Simulation summary

With r²SCAN, we obtain for Ir in I4/mmm a density of states within about 0.2 eV of the Fermi energy of 1.079 states/eV per atom and a Fermi velocity averaged over the Fermi surface of 7.209 10⁵ m/s.

Calculations on trigonal NbSi2C3 in #156 with r²SCAN yield a density of states within about 0.2 eV of the Fermi energy of 0.453 states/eV per atom, a Drude plasma energy ħω_p averaged over directions of 2.777 eV, an intraband plasma frequency ωp (E ∥ ab) of 2.889 eV, an unscreened plasma frequency along c of 2.539 eV, a direction-averaged ρλ of 16.57 10⁻¹⁶ Ω m² and a basal-plane ρλ of 15.87 10⁻¹⁶ Ω m².